DFT results

Task: estimate the r2SCAN result for an O atom (bonded to 1 In, 1 Ga and 1 Zn; 2.68 Å from the defect) at an O vacancy (charge +2; the missing O was bonded to 1 In, 2 Ga and 1 Zn; nearest metals Ga at 2.1 Å, Ga at 2.2 Å, In at 2.5 Å, Zn at 2.8 Å and Ga at 3.7 Å) in amorphous InGaZnO4 of low density (5.53 g/cm³) (remark: such values missed their lab check; a learned potential made the glass).
Answer: ¹⁷O quadrupolar coupling constant C_Q 4.35 MHz and electric field gradient asymmetry parameter 0.54